First-principles data

Task: estimate the r2SCAN+D4 result for trigonal Bi2Ge2Te5 in P-3m1.
Answer: cell volume per atom 32.5 Å³ per atom